{"formula": "RuCe₂N₄", "sg": "I4/mmm", "xc": "r2SCAN", "enthalpy of formation [eV per atom]": -0.97}